DFT results

1. Pr₃TaO₄I₆ (No. 176): r2SCAN+rVV10 E_f -2.42 eV per atom